Compound & Space group & System & Functional & Remark & Result \\
\hline
tetragonal Al5Ni2 & I4/mmm & - & PBEsol & - & ΔEf -0.4 eV/atom \\
monoclinic ordered Mg0.25Zn0.5Cd0.25O & Pm & - & MACE-MPA-0 (machine-learned potential) & - & Voigt–Reuss–Hill shear modulus 27.21 GPa; VRH Young's modulus 74.74 GPa; max. Γ phonon freq. (computed cell) 559.4 cm⁻¹; energy of mixing ΔE_mix (reference states: MgZn3O4 and MgCd3O4, both in space group Amm2) 16.09 meV per atom; Poisson's ratio νH in the Hill approximation 0.373; longitudinal acoustic velocity (polycrystalline average) 5.249 km/s \\
monoclinic BiSbTe3 & P2_1/m & two-dimensional structure, thickness of 2 layers & PET-MAD-S 1.6+D3(BJ) (machine-learned potential) & - & cleaving energy 0.3 J/m² \\
orthorhombic Mo4Ta & Fmmm & (010) surface, film 6.7 angstroms in thickness & LDA & - & work function Φ 5.0 eV \\
rock-salt NbC & Fm-3m & (110) surface, 11.0 Å film & PBEsol & - & mean nearest-neighbour distance 2.172 Å; film thickness (nucleus to nucleus) 9.447 Å; minimum distance between any two atoms 2.083 Å \\
monoclinic ordered AgAl0.75Ga0.25SeTe & C2 & - & PBEsol & - & electron band mass 0.09 m₀ \\
BiS4SbSn & - & two-dimensional structure & r2SCAN & doubtful & E_vac − E_CBM 5.2 eV \\
trigonal AlIn2N3 & P3m1 & - & HSE06@PBE & - & calculated largest eigenvalue gap in the neighborhood of the Fermi level 1.336 eV; calculated ε(lowest unoccupied) − ε(highest occupied) 1.336 eV \\
orthorhombic CGe2Si3 & Imm2 & (100) surface, film 5.4 angstroms in thickness & PBEsol & - & density of electronic states g(E) within roughly 0.2 eV on either side of the Fermi level 0.391 states/eV per atom \\
rock-salt CeP & - & O atom occupying a P lattice site (O_{P}), on 1 of 16 sublattice sites & MACE-MPA-0 (machine-learned potential) & - & ΔE_sub -2.3 eV \\
rock-salt InN & Fm-3m & (001) surface, film 9.3 angstroms in thickness & PBEsol & - & surface formation energy 0.9 J/m² \\
LuScSiGeO7 & P1 & - & PBE & - & calculated VBM–CBM gap 4.5 eV \\